First-principles data

| compound | space group | case | functional | remark | result | experiment |
|---|---|---|---|---|---|---|
| Zn$_3$PbSe$_2$Te$_2$ | R3m | - | PET-OMat-S (machine-learned potential) | without LO-TO splitting | highest optical phonon frequency at Γ 188 cm-1 | - |
| Ga$_2$InSc$_6$S$_3$ | C2/m | - | r2SCAN+rVV10 | - | density of electronic states g(E) within roughly 0.4 eV on either side of the Fermi level 0.414 states/eV per atom | - |
| Al$_2$Ga$_2$Sr$_2$Te$_5$S$_3$ | P1 | - | r2SCAN | - | crystal density 4.316 g/cm^3; nearest-neighbor distance averaged over all atoms 2.523 Å; lattice parameter a 6.401 Å; b-axis lattice constant 7.940 Å; c 8.350 Å; average nearest-neighbor distance around Te (CN = 2) 2.623 Å | - |
| zinc blende ZnS | - | uniaxial [001] strain of -1% | r2SCANh | - | calculated direct gap E$_g$,dir 3.363 eV | unstrained ZnS (cubic, F-43m): band gap = 3.68 eV (298 K) |
| BaKSeI | P4/mmm | - | PBEsol | - | formation enthalpy -1.75 eV/atom | - |
| K3Ag2AuF6 | C2/m | - | HSE06 | - | atomic volume 22.8 Å³/atom | - |
| Al$_2$GaP$_2$Sb | I-4m2 | - | PBEsol+D3 | - | formation enthalpy -0.30 eV/atom | - |
| CdHOF | Pmn21 | - | r2SCAN | - | average high-frequency dielectric constant 2.884; isotropically averaged refractive index n(λ → ∞) 1.698 | - |